{"compound": "Mg₄Al₂Ta₂SeN₇", "space_group": "P1, #1", "system": "pair in the far arrangement", "method": "r²SCAN", "cell length a [Å]": 8.071, "cell parameter along the b axis [Å]": 7.990, "lattice parameter c [Å]": 8.719, "minimum distance between the two selenium atoms [Å]": 5.339}
{"compound": "Y2Ru4BCP2", "space_group": "C2/m", "method": "PBEsol", "average DOS within approximately ±0.4 eV of the Fermi level [states/eV per atom]": 0.438, "GH [GPa]": 81.38, "VRH Young's modulus [GPa]": 215.6, "maximum phonon frequency at Γ (simulation cell) [cm-1]": 906.1, "energy relative to the composition-weighted average of YRu₂CP and YRu₂BP in their Cmcm forms [meV per atom]": -1.303, "Poisson's ratio (Voigt–Reuss–Hill average)": 0.324}
{"compound": "MgY4Te5", "space_group": "I4/m", "system": "(100) surface, 9.6 Å film", "method": "HISS", "work function [eV]": 3.02}
{"compound": "silver copper sulfide (AgCuS₆)", "space_group": "C2/m, #12", "system": "2D form, 2-layer stack", "method": "LDA", "average DOS within approximately ±0.2 eV of the Fermi level [states/eV per atom]": 0.338}
{"compound": "HfTi2Zn3", "space_group": "P4/mmm", "system": "(101) surface, 12.0 Å film", "method": "HSE06", "remark": "doubtful: it includes the strain energy of another functional's geometry", "surface energy γ [J m⁻²]": 2.07}
{"compound": "Y₂TeSe", "space_group": "P6₃/mmc, #194", "system": "(112̄0) face, 10.2-Å-thick slab", "method": "HSE06", "work function [eV]": 2.75}
{"compound": "yttrium germanide (Y₂Ge)", "space_group": "P31m, #157", "system": "lead replacing germanium (Pb_{Ge}) (site 2 of 2), substitution level 1/9", "method": "r2SCAN+SOC", "remark": "doubtful: it includes the strain energy of another functional's geometry", "energy of substitution [eV]": 0.42}
{"compound": "Ti₂Co₂Cu intermetallic", "space_group": "P4/mbm, #127", "system": "(100) face, 6.7-Å-thick slab", "method": "r²SCAN", "mean nearest-neighbor separation [Å]": 2.412, "film thickness t from the outermost nuclear positions [Å]": 5.293, "shortest interatomic distance d_min [Å]": 2.309}